First-principles data

| crystal | symmetry | case | theory | remark | result |
|---|---|---|---|---|---|
| the transition state of the gas-phase protolysis Ir(acac)(cod) + (CH3)2NNH2 → Ir(CH3N(CH3)NH)(cod) + Hacac | - | singlet path; Hacac: acetylacetone (enol), acac: acetylacetonate, cod: 1,5-cyclooctadiene | ωB97X-D3(BJ) | - | Ir-O distance (breaking bond) 2.09 Å; Ir-O Mayer bond order (breaking bond) 0.37; H-N distance (breaking bond) 2.28 Å; H-N Mayer bond order (breaking bond) 0.04; Ir-N distance (forming bond) 2.00 Å; Ir-N Mayer bond order (forming bond) 0.76 |
| α-cristobalite SiO2(101) with 4.9 single silanols per nm² | - | reaction O-H* + LaCp3 → O-La(C5H5)2* + CpH (first ligand exchange), 1.63 nm² cell | RPBE//r2SCAN+rVV10 | r2SCAN+rVV10 missed its lab check on barriers | activation barrier (from the adsorbed state) 0.73 eV; transition-state energy (relative to the separated reactants) 0.70 eV; reverse barrier (from the adsorbed products) 0.59 eV |
| Ru(acac)2(CO)2 adsorbed on Ru(10-15) precovered with 8.9 H per nm² | - | 1.69 nm² cell, acac: acetylacetonate | r2SCAN+rVV10//rev-vdW-DF2 | the same calculation in rev-vdW-DF2 missed its lab check on clean surfaces | adsorption energy (negative if bound) -3.25 eV |
| decomposition of AlI3* to AlI2* + I* over Al/Co-terminated CoAl(110) in the presence of coadsorbed PF3 (3.3 nm⁻²) | - | cell cross-section 0.91 nm^2 | harmonic transition-state theory on rev-vdW-DF2 | this method missed its lab check on clean surfaces' barriers; the layer rearranges into a higher form than its reference, and a lower one may exist; may be too fast, as any rise to the separated fragments isn't counted | log10 of the reaction probability per collision from the gas (300 °C, if the layer doesn't block it) 0.0 |
| gas-phase ligand exchange PtH(CH3)2Cp + SiH4 → PtH2(CH3)Cp + SiH3CH3 | - | - | ωB97X-D3(BJ) | - | Pt-C distance (reacting bond in the first reactant) 2.05 Å; Pt-C Mayer bond order (reacting bond in the first reactant) 0.91; Hirshfeld charge on the Pt in the first reactant 0.42 e; Si-H distance (reacting bond in the second reactant) 1.48 Å; Si-H Mayer bond order (reacting bond in the second reactant) 0.96; Hirshfeld charge on the Si in the second reactant 0.29 e |
| 4H-SiC | - | magnesium–boron defect pair (MgSi–BC), 4H polytype, charge -2, spin 1/2, on the quasi-cubic site of C and the quasi-cubic site of Si, about C3v symmetry, nucleus: B with 3 Si at 1.89 to 1.90 Å and 1 Mg at 2.21 Å, part of the defect and with the most spin | HSE | - | quadrupole coupling eQVzz/h of ¹¹B 2.39 MHz; field-gradient asymmetry η 0.00; net spin on the atom (in its Voronoi cell) 0.531 electrons; net s spin on the atom (in its PAW sphere) 0.019 electrons; net p spin on the atom (in its PAW sphere) 0.272 electrons |
| (V_O + N) complex near the interface of an amorphous Al2O3 layer on SnO(001) | - | distance from interface 1 into the SnO: 2.7 Å | HISS | one site in one model; includes a wider rearrangement of the stack; a lower state of another sort isn't counted; not checked against measurements | passivation reaction energy (negative if exothermic) exchanging atoms with N2 molecules (Fermi level at mid-gap of SnO) 1.20 eV; passivation reaction energy (negative if exothermic) from NH3, releasing 3/2 H2 (Fermi level at mid-gap of SnO) 2.43 eV |
| gas-phase dissociation NbF4(OiPr) → NbF3(OiPr) + F | - | - | PBE0-D3(BJ)//ωB97X-D3(BJ) | not checked against measurements | bond dissociation energy at 0 K 5.27 eV |
| CaF2 | Fm-3m | Na on Ca's site next to interstitial H, charge 0, C2v symmetry, local vibrational mode: the 4th highest of 4, mostly of atoms other than the defect's H and Na | r²SCAN | - | harmonic wavenumber 667 cm-1 |
| Pd-site V in amorphous Pd80Si20 | - | average over sites | RPBE on r2SCAN geometries | not checked against measurements; a learned potential made the glass; only 2 sites gave a value; sites were chosen for an easy hop of the host's atom | barrier to hop into a neighbouring Pd vacancy 0.27 eV |
| bare (110)-oriented Mo | - | band of the antisymmetric C-H stretch of CH3 bonded to Ga and Mo (one mode per cell) at the reacting site after the step GaMe3 → GaMe2* + Me*, supercell cross-section 1.1 nm² | rev-vdW-DF2 | not checked against measurements; the product may have lower forms | infrared intensity (per cell, field normal to the surface) 0.1 km/mol |
| (001)-oriented polar orthorhombic Hf0.5Zr0.5O2 film (space group Pca2_1) between two short-circuited RuAl(110) electrodes | - | 8 cation monolayers, ordered alloy, CsCl-type RuAl adapted to the film's in-plane lattice, sharp single-domain model, polarization taken relative to cubic fluorite, top interface with 1/2 additional H per outermost cation, polarization pointing from the top interface toward the bottom | HSE06 band edges on the r2SCAN+rVV10 line-up | this method missed its lab check | electron barrier (interface that the polarization points away from) 1.90 eV; electron barrier (interface that the polarization points toward) 2.12 eV; hole barrier (interface that the polarization points away from) 3.87 eV; hole barrier (interface that the polarization points toward) 3.65 eV |
| Pd in place of one Cu atom 5.4 Å below the Cu(100) surface | - | - | r2SCAN+rVV10 on rescaled rev-vdW-DF2 geometries | the same calculation in rev-vdW-DF2 missed its lab check on pure metals | substitution energy (Pd taken from solid Pd, Cu returned to solid Cu) -0.37 eV |
| isolated slab of 6 cation layers cleaved from bulk rutile TiO2 (P42/mnm) along the (110) plane | - | 2x1 cell, bare film, Ce-doped at 1 Ti sites, cell area 38 Å², dopants in the 2nd cation layer | r2SCAN+rVV10 | not checked against measurements | solution energy (taking up fluorite CeO2 and giving off rutile TiO2) 2.112 eV per Ce; change on doping in the vacuum-level step (face near the dopants minus far face) 0.40 eV |
| bixbyite In2O3 | Ia-3 | Zn on In's site next to Zr on In's site, in its lowest form at each charge | HSEsol | not checked against measurements | lowest principal value of the elastic dipole (positive if it expands the crystal) (charge 0) -6.1 eV; middle principal value of the elastic dipole (positive if it expands the crystal) (charge 0) -4.9 eV; highest principal value of the elastic dipole (positive if it expands the crystal) (charge 0) -4.7 eV |
| zircon-type ZrSiO4 | - | vacancy–vacancy defect pair (VSi–VO), charge -1, spin 1/2, about C1 symmetry, nucleus: O with 2 Zr at 1.92 to 2.00 Å, 2.6 Å from the atom with the most spin | HSE | this charge is never the stable one | principal ¹⁷O hyperfine value (smallest in size) -5.34 MHz; principal ¹⁷O hyperfine value (middle in size) -5.77 MHz; principal ¹⁷O hyperfine value (largest in size) -16.6 MHz; core-polarization part of the isotropic ¹⁷O hyperfine coupling 2.64 MHz |
| Y-substituted m-phase HfO2 (P21/c) with an Y cation fraction of 12.5% and a compensating O-vacancy fraction of 3.12% | - | Hf28Y4O62 SQS supercell, one configuration, matched to the polar phase's (001) plane at +2% biaxial strain, own lowest-energy orientation | r2SCAN+rVV10 | - | volume per cation site 35.07 Å³; mean in-plane stress (positive if tensile) 0.2 GPa |
| wurtzite AlN | - | molybdenum substitutional on aluminum (MoAl), charge 0, spin 1/2, about Cs symmetry, nucleus: N with 3 Al at 1.87 to 1.89 Å and 1 Mo at 1.98 Å, 1.98 Å from the atom with the most spin, mean of 2 alike | HSE | the ground state is unsure | principal ¹⁴N hyperfine value (smallest in size) 3.23 MHz; principal ¹⁴N hyperfine value (middle in size) -3.67 MHz; principal ¹⁴N hyperfine value (largest in size) -4.50 MHz; core-polarization part of the isotropic ¹⁴N hyperfine coupling -1.72 MHz |
| a 4-layer stack of GaS in AbbA BccB CbbC BaaB stacking | - | sites lettered from the bottom, anions in capitals | optB86b-vdW | not checked against measurements; this method probably binds layers somewhat too strongly | interlayer binding energy (per interface) 19.22 meV/Å² |
| P substituting for Co at the Σ3 (112)[1-10] symmetric tilt grain boundary of fluorite CoSi2 | - | solute coverage of 0.96 nm⁻² | GGA-PBEsol | not checked against measurements | segregation energy from the same sort of site in bulk CoSi2 (negative if bound) (most stable site) -0.59 eV |
| a-In–Ga–Zn–O with cation ratio In:Ga:Zn = 2:1:3 | - | In atom (bonded to 6 O; to 5 O without the defect; 3.34 Å from the defect) at interstitial H (charge -1; as H on metal; nearest metals Ga at 1.6 Å, Zn at 1.9 Å, Zn at 3.1 Å, In at 3.2 Å and In at 3.3 Å) | r²SCAN | such values missed their lab check, which had only other elements; a learned potential made the glass; usually not the lowest form at this charge; includes a lasting rearrangement of the glass | quadrupole coupling C_Q of ¹¹⁵In 296 MHz; field-gradient asymmetry η 0.67 |
| orthorhombic GeSe | - | copper substitutional on germanium (CuGe), Δμi = 0 for all elements, relative to the elemental phases | HSE | not checked against measurements | formation energy with Fermi level in mid gap -0.06 eV |
| a-In–Ga–Zn–O with cation ratio In:Ga:Zn = 10:1:1 | - | O atom (bonded to 4 In; 3.11 Å from the defect) at interstitial H (charge -1; as H on metal; nearest metals In at 1.8 Å, Zn at 2.2 Å, In at 2.8 Å, In at 3.2 Å and In at 3.2 Å) | r²SCAN | not checked against measurements; a learned potential made the glass; usually not the lowest form at this charge; includes a lasting rearrangement of the glass; without the cell's charged background, about 0.2 eV higher per unit of positive charge; with the core hole its sign may differ | initial-state O 1s binding-energy shift (relative to its element's mean in the defect-free film) 0.55 eV; initial-state O 1s binding-energy shift (relative to the same atom without the defect) 0.01 eV |
| C on Ga's site with added H near the interface of Al2O3 on GaN(0001) | - | depth 1.3 Å in the GaN, Ga-polar (0001) face against Al2O3, interface 1 | r²SCAN | one site in one model; the passivant doesn't stay bonded at the defect; its depth differs with its charge; not checked against measurements | binding energy (positive if bound) relative to interstitial H 5.1 Å into the GaN (Fermi level at the VBM of GaN) 1.78 eV; binding energy (positive if bound) relative to interstitial H 5.1 Å into the GaN (Fermi level at mid-gap of GaN) 1.78 eV |